formula	symmetry	system	method	Au quadrupole splitting [mm/s]	principal component of the electric field gradient at the gold site [×10²¹ V/m²]	asymmetry parameter of the electric field gradient at Au
rhombohedral Au<sub>6</sub>Zn<sub>8</sub>Sn	R-3, rhombohedral	197Au Mössbauer spectrum	DFT-r2SCAN	-1.14	-10.2	0.59